At the SevenNet-0 (machine-learned potential) level, K2TiF5 (Immm) shows a lowest optical phonon at the zone centre (negative if imaginary) of 91.72 cm⁻¹.
At the SevenNet-l3i5 (machine-learned potential) level, Au8Sb (I4/mmm) shows a lowest optical phonon at the zone centre (negative if imaginary) of 33.33 cm⁻¹.
At the MACE-MPA-0 (machine-learned potential) level, BaAu2GaSi (P4/nmm) shows a lowest optical phonon at the zone centre (negative if imaginary) of 28.86 cm⁻¹.
According to MACE-MPA-0 (machine-learned potential), Cs2MnBr6 (Fm-3m) has a lowest optical phonon at the zone centre (negative if imaginary) of 38.20 cm⁻¹.